Cr3(PO4)2 (P-1) | r2SCAN+U | net moment: 0.00 μB per atom
C24H30Dy2O18P6 (P-1) | r2SCAN+rVV10 shifted to the HSE06 gap (remark: 4f levels left out) | onset of direct absorption at 1 per μm: 5.03 eV | calculated onset above band gap: 0.11 eV | onset of direct absorption at 10 per μm: 5.12 eV | direct absorption at 589 nm: 0.00 per μm | efficiency of an ideal solar cell 0.5 μm thick by direct absorption: 0.0 %
KIBr6 (P1) | r2SCAN+rVV10 | volume: 34.9 Å³ per atom
La3Fe2Al3 (C2/m) | DFT (r2SCAN) | mean Bader basin volume (La): 24.8 Å³ | mean Bader basin volume (Fe): 21.3 Å³ | mean Bader basin volume (Al): 23.6 Å³
Sr2MgAg2 (C2/m) | DFT (r2SCAN) | nearest neighbours (Mg–Ag): 2.83 Å | nearest neighbours (Ag–Ag): 2.84 Å | nearest neighbours (Sr–Ag): 3.32 Å
W3MoSe4S4 (P-6m2) | r2SCAN+rVV10 shifted to the HSE06 gap | refractive index at long wavelengths: 3.45 | electronic permittivity: 11.9 | refractive index at 589 nm: 4.35 | birefringence at long wavelengths: 0.722 | birefringence at 589 nm: 1.624 | onset of direct absorption at 1 per μm: 1.99 eV
SrPdSn (Pnma) | DFT (r2SCAN) (remark: metallic, and in good metals electrons carry most of the heat) | bulk over shear modulus: 2.61 | longitudinal sound speed: 3.70 km/s | transverse sound speed: 1.86 km/s | mean sound speed: 2.09 km/s | Debye temperature: 213 K | minimum lattice thermal conductivity: 0.49 W/(m K)
TiNb7 (I4/mmm) | DFT (r2SCAN) | electrons per atom (filled shells, Ti 3d): 2.7 | band centre from the Fermi level (filled shells, Ti 3d): -1.20 eV | electrons per atom (filled shells, Nb 4d): 4.3 | band centre from the Fermi level (filled shells, Nb 4d): -1.64 eV
YMg2Au4Al (R-3m) | DFT (r2SCAN) | width of hyperbolic range: 0.00 eV | mean interband ε2 from 800 to 2500 nm: 43
Bi2NiInO6 (Pc) | r2SCAN+U | electrons per atom (filled shells, Bi 6s): 1.7 | band centre from the valence band top (filled shells, Bi 6s): -8.54 eV | electrons per atom (filled shells, Bi 6p): 1.3 | band centre from the valence band top (filled shells, Bi 6p): -4.08 eV | electrons per atom (filled shells, Ni 3d): 8.2 | band centre from the valence band top (filled shells, Ni 3d): -3.06 eV
Ba3PaPu2O9 (C2/m) | DFT (r2SCAN) | nearest neighbours (Pa–O): 2.16 Å | nearest neighbours (Pu–O): 2.19 Å | nearest neighbours (Ba–O): 2.78 Å
Y4BiSb2Se (P2/m) | r2SCAN+rVV10 | absorption of a small sphere in water (400 to 700 nm): 12 μm²/μm³ | absorption of a small sphere in water (700 to 1350 nm): 6.2 μm²/μm³
Ta6FeSn2 (P-62m) | DFT (r2SCAN) | states at the Fermi level: 0.59 per eV per atom
AgSbSBr2 (Cmcm) | r2SCAN+rVV10 shifted to the HSE06 gap | refractive index at long wavelengths: 2.75 | electronic permittivity: 7.55 | refractive index at 589 nm: 3.06 | birefringence at long wavelengths: 0.214 | birefringence at 589 nm: 0.140 | onset of direct absorption at 1 per μm: 1.58 eV
Li3Tl2Br5 (C2/m) | r2SCAN+rVV10 | energy of formation: -1.41 eV per atom
RbHg2F8 (C2/m) | r2SCAN+rVV10 | site moments (Hg): 0.17 μB
Zr3RhPdAuZn3 (P-6) | DFT (r2SCAN) | nearest neighbours (Au–Zn): 2.63 Å | nearest neighbours (Pd–Zn): 2.65 Å | nearest neighbours (Rh–Zn): 2.68 Å | nearest neighbours (Zr–Rh): 2.74 Å
Rb2NaYbF6 (R-3) | hybrid DFT (HSE06) | calculated band gap: 6.79 eV
SrSI (C2/m) | r2SCAN+rVV10 | mean electron mass: 2.60 electron masses
Cu2Au3In (Cmmm) | DFT (r2SCAN) | colour CIELAB (L*): 83 | colour CIELAB (a*): 5 | colour CIELAB (b*): 3 | colour CIELAB (C*): 6
PuSbOS2 (P2_1/m) | r2SCAN+rVV10 | nearest neighbours (Pu–O): 2.30 Å | nearest neighbours (Sb–S): 2.43 Å
AgCrTiSe4 (Ima2) | DFT (r2SCAN) | field gradient Vzz (Ag): -1.90 ×10²¹ V/m² | field gradient's asymmetry (Ag): 0.11 | field gradient Vzz (Cr): -0.89 ×10²¹ V/m² | field gradient's asymmetry (Cr): 0.31 | quadrupole coupling size (Cr): 3.25 MHz | highest NQR line (Cr): 1.65 MHz
Sc2FeSnC (P4/mmm) | DFT (r2SCAN) | sizes of spin moments (with spin-orbit coupling, Fe): 2.48 μB
Lu3Os4Si13 (Pm-3n) | DFT (r2SCAN) | interband ε2 (3 eV): 16 | interband ε2 (5 eV): 17